Calculated properties

wurtzite aluminum nitride, carbon–lithium complex (C_{N}–Li_{Al}), charge 0, spin 1/2, about Cs symmetry, nucleus: N with 4 Al at 1.88 to 1.92 Å, 3.3 Å from the atom with the most spin, mean of 2 alike by r2SCAN on HSE06 geometries (remark: this charge is never the stable one) → net spin on the atom (in its Voronoi cell) 0.034 electrons
InN:Te (P6₃mc) with [Te] = 8.9×10²⁰ cm⁻³ (2.78% of N sites), neutral dopants arranged periodically, fixed undoped r2SCAN cell, without spin-orbit interaction by r2SCAN (remark: not checked against measurements) → band velocity relative to the undoped band's (corrected for the array's band folding, at the Fermi surface) 1, spectral weight kept by the unfolded band (at the Fermi surface) 94 %, share of the band on Te (at the Fermi surface) 1.3 %, share of the band on the replaced atom before doping (at the Fermi surface) 1.7 %